Simulation summary

Pd4Lu3 in R-3, neutral missing Pd atom (site 3 of 3), periodic cell with 28 atoms by HISS -> electronic density of states near the Fermi level (within about 0.4 eV) 0.374 states/eV per atom
TiZr3N in R-3m, O atom occupying a N lattice site, 1 of 7 replaced by DFT-LDA (remark: doubtful: it includes the strain energy of another functional's geometry) -> substitution energy -1.93 eV
ordered Ge0.5Si0.5O2 in Cmmm, (010) facet, t_film = 12.3 Å by HSE06 hybrid DFT -> average distance from each atom to its closest neighbor 1.785 Å, separation of the film's two opposite outermost atomic planes 11.57 Å, closest atom–atom distance 1.685 Å
YAgSe2 in P212121, (001) surface, 6.8 Å film by r2SCAN meta-GGA -> valence band maximum below the vacuum level 6.44 eV